{"formula": "zinc-blende GaAs", "sg": "F-43m", "case": "As on Ga's site next to Sn on Ga's site, charge 0, spin 1/2, about Cs symmetry, nucleus: As with 2 Ga at 2.45 Å and 1 Sn at 2.57 Å, 3.24 Å from the atom with the most spin", "xc": "PBEsol on HSE06 geometries", "⁷⁵As nuclear quadrupole coupling constant [MHz]": 86.6, "atomic spin population (Voronoi partitioning) [electrons]": 0.030}
{"formula": "a-CaMgSi₂O₆", "case": "one triplet O2 molecule", "xc": "transition-state theory on r²SCAN+rVV10", "remark": "not checked against measurements; a learned potential made the glass; the search can miss sites where the gas takes an electron or reacts; uncertain by an order of magnitude or more; a real film may be far more permeable; in some cells a lower path may be missing, or what the saddle joins is unconfirmed, or one of the path's saddles is unconfirmed, so the barrier may be too low, or the top is approximate, as no saddle converged", "lg P at 25 °C (permeability P in mol/(m·s·Pa), dilute permeant, median over 5 cells)": -41.6, "lg P at 200 °C (permeability P in mol/(m·s·Pa), dilute permeant, median over 5 cells)": -31.9, "lg P at 400 °C (permeability P in mol/(m·s·Pa), dilute permeant, median over 5 cells)": -26.9, "lg P at 900 °C (permeability P in mol/(m·s·Pa), dilute permeant, median over 5 cells)": -21.8}
{"formula": "Ge DB backed by three Ge atoms near the Ge(001)/HfO₂ interface", "case": "0.7 Å into the Ge from interface 2, the lower (001) face of Ge against HfO2, total charge 0, reaction: Ge-H + H′2 → Ge-H′ + HH′", "xc": "DFT-r2SCAN", "remark": "one path at one site in one model; an end point may not be fully relaxed; the path dips below its start; not checked against measurements", "initial state (IS) energy with the noninteracting neutral passivated defect and H₂ gas molecule as the reference [eV]": 0.03}
{"formula": "alpha-CaF₂", "case": "vacancy–hydrogen defect pair (Vac_Ca–Hᵢ), charge -1, C2v symmetry, local vibrational mode: the 2nd highest of 4, an asymmetric F-H-F stretch", "xc": "DFT-r2SCAN", "ν_harm [1/cm]": 1263, "harmonic vibrational frequency (72-site supercell, single k-point) [1/cm]": 1270, "harmonic wavenumber with deuterium substituted for the hydrogen atom of the defect [1/cm]": 916}
{"formula": "bulk Si (Fd-3m) containing Ti_Si defects at a site fraction of 1.56% (7.7×10²⁰ cm⁻³)", "case": "neutral dopants in a periodic supercell, undoped r2SCAN lattice parameters, without SOC", "xc": "TASK on r²SCAN geometries", "remark": "the same calculation in HSE06 missed its lab check", "calculated Δ(EC − EV) on doping for the host-like band edges [eV]": -0.021}
{"formula": "amorphous InGaZnO_x (In/Ga/Zn molar ratio 1/3/6)", "case": "O atom (bonded to 2 In and 2 Zn at 2.03 to 2.20 Å), pristine structure from quench run 5", "xc": "LAK on r²SCAN geometries", "remark": "such values missed their lab check; a learned potential made the glass", "¹⁷O quadrupole coupling C_Q (eQV_zz/h) [MHz]": -2.93}
{"formula": "hydroxylated α-Al₂O₃(0001) (15.3 bridging OH/nm²)", "case": "band of the symmetric Hf-O stretch of O bonded to two Al and Hf (mixed with the Al-O stretch of O bonded to two Al and Hf; skeletal bend at Al bonded to six O; one mode per cell) at the reacting site after the step O-H* + O-Hf(OH)3* → (O)2Hf(OH)2* + H2O (earlier: HfCl4 binds at O-H and loses Cl as HCl, then H2O replaces the grafted group's Cl with OH, releasing HCl (three times)), slab model with a cell area of 1.4 nm²", "xc": "r²SCAN+rVV10", "remark": "the product may have lower forms", "bond length averaged over the stretching bonds [Å]": 1.958, "longitudinal interatomic force constant (Cartesian IFC) of the bond [eV/Å²]": 18.9, "contribution of the assigned motion to the band [%]": 34}
{"formula": "β-Ga₂O₃", "sg": "C2/m, No. 12", "case": "titanium–vacancy defect pair (TiGa–VO), Ga site with 6 O neighbours at a mean 2.00 Å and O site with 4 Ga neighbours at a mean 2.01 Å, magnetic moment 0 μ_B at q = +3 and 1 μ_B at q = +2", "xc": "DD-r²SCAN", "remark": "one charge is never the lowest (negative U); the pair isn't bound at some charges; the host also self-traps holes; such barriers missed their lab check, and real ones can be far lower", "classical barrier for hole capture at charge state +2 (configuration-coordinate diagram) [eV]": 1.23, "hole capture barrier from Marcus theory (initial charge state +2) [eV]": 1.02}
{"formula": "surface reaction CH₃OH* → CH₃* + OH* over Al-terminated D0_23-ZrAl₃(110)", "xc": "optB88-vdW//rev-vdW-DF2", "remark": "not checked against measurements", "energy change of the surface reaction, each species adsorbed on its own [eV]": -1.86}
{"formula": "β-Si₃N₄", "sg": "P6₃/m, No. 176", "case": "chromium-on-silicon substitution (CrSi), charge q = 0, 2S = 2", "xc": "HSE06 (partly with r²SCAN force constants) + T-matrix", "remark": "not checked against measurements; leaves out scattering by the defect's spin or reorientation; this method makes the pure crystal's conductivity far too high", "ν_res, lowest resonant scattering frequency of phonons, sharp or broad, from phase shifts [THz]": 7.1}
{"formula": "surface reaction SiH₃N(C(CH₃)(NCH(CH₃)₂))(CH(CH₃)₂)(ads) → SiH₂N(C(CH₃)(NCH(CH₃)₂))(CH(CH₃)₂)(ads) + H(ads) on CoSi₂(110) with Co/Si termination", "xc": "rev-vdW-DF2", "remark": "this method missed its lab check; a lower, chelated state may have been missed; it probably has a faster way to split", "energy barrier for the surface reaction from the adsorbed initial state [eV]": 0.59}
{"formula": "second transition state in the aqueous cleavage of the Si-O bond of Si(OH)2-O in the ring Si(OH)2O(SiH2O)3 (a cluster model of SiO2) by H2F3⁻", "case": "3 further explicit waters, etchant at 1 mol/L, associative path; at this point: Si-O breaks and H transfer", "xc": "B3LYP-D4/C-PCM", "d(Si–O) for the bond to the leaving group [Å]": 1.960, "modulus of the imaginary frequency ωi [1/cm]": 548}
{"formula": "2H-WSe₂ (P63/mmc) doped on the Se site to Cl/(Cl + Se) = 6.25% (2.0×10²¹ cm⁻³)", "case": "non-SOC calculation, bulk layered phase, ordered array of charge-neutral dopants, undoped lattice constants from r2SCAN+rVV10", "xc": "TASK on r²SCAN+rVV10 geometries", "remark": "not checked against measurements", "calculated forbidden energy gap of the dopant-free host [eV]": 1.395}
{"formula": "bixbyite In₂O₃", "sg": "Ia3̄, No. 206", "case": "zinc–vacancy defect pair (ZnIn–VIn), In sites with 6 O ligands, mean bond length 2.18 Å, and 6 O ligands, mean bond length 2.19 Å, net spin moment 0 μB when the charge is -2 and 1 μB when it is -3, metastable geometry at charge -2", "xc": "DFT-HSE06", "remark": "one charge is never the lowest (negative U); a lower electronic state was found; the pair isn't bound at some charges; one vibration describes it poorly; such barriers missed their lab check, and real ones can be far lower", "classical thermal barrier for electron capture from the 1D configuration-coordinate model, starting charge state -2 [eV]": 1.26}
{"formula": "pristine MgO(100) surface", "case": "reaction AlMe3 → AlMe2* + Me* (dissociative adsorption), 1.41 nm² simulation cell", "xc": "r²SCAN+rVV10", "R(Al-O) in the transition-state geometry, new bond [Å]": 1.84, "R(C-Mg) in the transition-state geometry, new bond [Å]": 2.19, "d(Al–C) at the TS (bond cleaved) [Å]": 3.10, "minimum possible magnitude of the imaginary frequency at the saddle point [1/cm]": 145}
{"formula": "a-Ti₆₀Al₁₅N₂₅", "case": "melt-quenched, static structure", "xc": "LDA + Kubo-Greenwood on PBEsol geometries", "remark": "the same calculation in r2SCAN missed its lab check on glasses; a learned potential made the glass", "residual resistivity [μΩ cm]": 205}
{"formula": "amorphous indium zinc oxide with an atomic In:Zn ratio of 1:5", "case": "O atom (bonded to 4 Zn; 2.66 Å from the defect) at interstitial H (charge +1; as a hydroxyl; nearest metals Zn at 2.4 Å, Zn at 2.4 Å, Zn at 2.5 Å, In at 2.7 Å and Zn at 2.7 Å)", "xc": "DFT-r2SCAN", "remark": "not checked against measurements; a learned potential made the glass; without the cell's charged background, about 0.2 eV higher per unit of positive charge; with the core hole its sign may differ", "initial-state O 1s core-level binding energy shift relative to the O average in the defect-free film [eV]": 0.14, "initial-state O 1s core-level binding energy shift relative to the same atom in the defect-free structure [eV]": 0.05}
{"formula": "alpha-quartz SiO₂", "sg": "P3₂21, No. 154", "case": "sulfur–tin defect pair (SO–SnSi), charge +3, spin 1/2, about C1 symmetry, nucleus: S with 2 O at 1.55 Å, part of the defect and with the most spin", "xc": "PBEsol on HSE06 geometries", "remark": "the isotropic part lacks core polarization", "A_iso(³³S) [MHz]": 25.0, "dipolar part T of the ³³S hyperfine tensor (A∥ = A_iso + 2T) [MHz]": 75.2}
{"formula": "S at the Σ5 (210)[001] symmetric tilt grain boundary in fcc Au", "case": "one solute atom per 0.76 nm²", "xc": "RPBE", "remark": "only its sign in r2SCAN was checked against measurements", "Rice-Wang change in work of separation per solute atom, solute at its most stable site on either fracture surface (negative if embrittling) [eV]": -1.31}
{"formula": "bromellite (BeO)", "case": "lithium–lithium defect pair (LiBe–LiBe), lowest-energy structure taken separately for each charge", "xc": "DFT-HSE06", "remark": "not checked against measurements", "relaxation volume ΔV_rel of the +1 charge state, Fermi energy at the valence band edge [Å3]": 12.2, "charge-state +1 relaxation volume, Fermi level pinned to the conduction band edge [Å3]": 20.2, "strain derivative of the defect formation energy, dE_f/dε, for biaxial tension in the (001) plane, q = +1, EF at the VBM [meV/%]": -167, "rate of change of the formation energy with uniaxial-stress tensile strain along [100], q = +1, Fermi energy at the valence band edge, lowest value over orientations [meV/%]": -126, "upper limit over orientations of the formation energy vs. tensile strain slope, uniaxial stress along [100], charge +1, Fermi energy at the valence band edge [meV/%]": 42}
{"formula": "bare tetragonal SrTiO3(001), TiO2-ended", "case": "ordered monolayer of the amine C4H11N (R-NH2 → RNH2*, R = butyl), coverage 3.3 molecules nm⁻², 1 per surface cell", "xc": "rev-vdW-DF2", "remark": "this kind of calculation missed its lab check", "monolayer thickness (top atom of the uncoated surface to top atom of the molecules, excluding H) [Å]": 4.3}
{"formula": "intact Al–O bond near the interface of non-crystalline Al₂O₃ on a monolayer of WSe₂", "case": "1.8 Å into the amorphous Al2O3 from interface 1, total charge 0, reaction: among the atoms of Al-O + H2, a step that breaks Al-O and H-H and forms Al-H, Al-O and O-H", "xc": "HSE06+D3(BJ) + transition-state theory with a kT/h prefactor", "remark": "one path at one site in one model; a more direct path may be much lower; an end point may not be fully relaxed; not checked against measurements", "decadic logarithm of the forward rate constant in 1/s, corrected for zero-point energy, at 125 °C": -3.9, "decadic logarithm of the forward rate constant in 1/s, corrected for zero-point energy, at 400 °C": 3.2}
{"formula": "surface reaction N₂H₄(ads) → 2 NH₂(ads) on Mo(110) with C₆H₆ preadsorbed at a coverage of 1.7 nm⁻²", "case": "periodic surface cell of 1.75 square nanometres", "xc": "harmonic transition-state theory on rev-vdW-DF2", "remark": "this method missed its lab check on clean surfaces' barriers; any barrier to entering the layer is left out", "common logarithm of the reaction probability per surface collision from the gas phase at 300 °C, layer blocking not included": 0.0}
{"formula": "HfO₂/SiO₂ (IL)/Si(110)", "case": "O atom (bonded to 3 Hf at 2.02 to 2.28 Å; 5.2 Å from the defect's centre; 3.2 Å into the amorphous HfO2 from the SiO2/HfO2 interface nearest the channel's lower face) at interstitial H (charge +1; 5.2 Å into the amorphous HfO2 from the SiO2/HfO2 interface nearest the channel's lower face) in a stack", "xc": "r²SCAN ΔSCF on HSE06 geometries", "remark": "atoms' shifts narrowly missed their lab check; one small model of the interface; includes a wider rearrangement of the stack; a final state kept from drawing electrons into an empty level", "O 1s binding energy shift with respect to the same atom without the defect [eV]": 1.44}
{"formula": "bare Ni(111) surface", "case": "ordered monolayer of the phosphonic acid C11H25O4P (R-PO(OH)2 → RPO3H* + ½ H2, R = 11-hydroxyundecyl), coverage 4.81 molecules nm⁻², 1 per surface cell", "xc": "rev-vdW-DF2", "gauche defect count of the molecular tails [per cell]": 0, "average number of molecule–surface bonds [per molecule]": 2, "mean O_ads–Ni_surf bond length [Å]": 1.97}
{"formula": "AlSc", "sg": "Pm3̄m, No. 221", "case": "freestanding NW (wire axis ∥ [111], D = 1.26 nm), 38 atoms/cell, cell formula Al₁₉Sc₁₉, 300 K, I ∥ wire axis, site-projected within atomic spheres", "xc": "DFT-r2SCAN", "remark": "partly reconstructed from the ideal cut; magnetic here, unlike the bulk, perhaps spuriously; functionals differ widely on its moments", "fraction of the ballistic conductance carried by undercoordinated atoms [%]": 68.0}
{"formula": "amorphous InGaZnO4 with 6.9 OH per nm²", "case": "gain peak (mostly the Si-H stretch of SiH3 bonded to O; the 2nd highest in wavenumber of 3 such) in the infrared difference spectrum (after less before, reacting groups only, field normal to the surface, 20 cm-1 line width) of the step O-H* + SiH3(NiPr2) → O-SiH3* + HNiPr2, 1.2 nm² cell", "xc": "r²SCAN+rVV10", "remark": "such values missed their lab check in r2SCAN+rVV10; one small patch, and a learned potential made the glass; the product may have lower forms", "ν̃_harm [1/cm]": 2166}
{"formula": "Al₂Au", "sg": "Fm3̄m, No. 225", "case": "phosphorus at an interstitial site (Pᵢ), P on the Au site with the host atom pushed off it, p(P2) = 1 bar, assuming no compound formation", "xc": "PBEsol on rescaled r²SCAN geometries", "remark": "not checked against measurements; the lowest interstitial has a host atom off its site, which may take a high barrier to reach; in the undisturbed crystal it would dissolve less, bind to vacancies more strongly and perhaps move faster", "log10 of the phosphorus solubility (atoms per host atom) at 100 °C": -9.9, "log10 of the phosphorus solubility (atoms per host atom) at 400 °C": -7.2, "log10 of the phosphorus solubility (atoms per host atom) at 800 °C": -5.8}
{"formula": "hexagonal GaN", "case": "silicon–nitrogen defect pair (Si_Ga–Nᵢ), charge +1, Cs symmetry, local vibrational mode: the 8th highest of 11, in a phonon gap", "xc": "DFT-r2SCAN", "mode kinetic energy fraction on N at 1.76 Å from the defect's Si": 0.03, "tilt of the defect N atom's oscillation direction away from the c-axis [degrees]": 87}
{"formula": "Pd_4 supported on non-terminated Si(100) with a p(2×2) buckled-dimer structure", "case": "most stable cluster geometry obtained, surface reaction not included", "xc": "r²SCAN+rVV10", "remark": "this method missed its lab check; an atom lies within the surface; includes the cost of raising sunken adatoms to the surface; the intact adatom is only metastable; rests on an intact structure that is metastable against reacting with the surface; the flat form isn't level", "cluster binding energy per atom vs. separated adatoms on the surface (positive = bound) [eV]": 0.24}
{"formula": "Al(CH₃)₃ adsorbed on an Al/Ni-terminated NiAl(110) slab already carrying 1.2 dmap per nm²", "case": "1.64 nm² cell, dmap: 1-dimethylamino-2-propoxide", "xc": "optB88-vdW//rev-vdW-DF2", "remark": "the same calculation in rev-vdW-DF2 missed its lab check on clean surfaces; the layer rearranges into a lower form than its reference; the search may have missed a lower arrangement of the layer; the clean surface's cell may differ in width; it binds differently on the clean surface", "adsorption energy difference from the bare surface (positive if weaker) [eV]": -0.21}
{"formula": "SiO₂ on InGaZnO₄ (both amorphous)", "case": "added N atom (bonded to 2 O at 1.17 to 1.37 Å with an angle of 113°; 0.5 Å into the amorphous InGaZnO4 from the interface) at an O vacancy with added N (charge +5; 0.5 Å into the amorphous InGaZnO4 from the interface) in a stack", "xc": "DFT-HSE06", "remark": "one small model of the interface; includes a wider rearrangement of the stack; an unsure alignment; atoms move off their sites; the passivant doesn't stay bonded at the defect", "ground-state IAO charge of N [e]": 0.33}